Sc4CoPd2Zn (R-3m)
functional: LDA
density of states within about 0.2 eV of the Fermi level: 0.655 states/eV per atom

WCoNiCu (Pmmm)
functional: PBEsol
density of states within about 0.2 eV of the Fermi level: 1.639 states/eV per atom
mean Fermi velocity: 2.093 10⁵ m/s
shear modulus (Hill average): 45.98 GPa
Young's modulus (Hill average): 130.2 GPa
Poisson's ratio (Hill average): 0.415
longitudinal speed of sound in a polycrystal: 4.972 km/s